When FeCm₃O₆ (space group Cmc2₁, No. 36) is calculated with r2SCAN+U, the distance between the nearest iron and oxygen atoms is 1.88 Å and the Cm–O nearest-neighbor distance is 2.29 Å. When Sc₂Fe₂CP₂ (space group C2/m, No. 12) is calculated with DFT-r2SCAN, the partial DOS of Sc 3d states at E_F per eV and Sc atom is 0.57, the partial DOS of Fe 3d states at E_F per eV and Fe atom is 0.79, the partial DOS of C 2p states at E_F per eV and C atom is 0.12 and the partial DOS of P 3p states at E_F per eV and P atom is 0.15.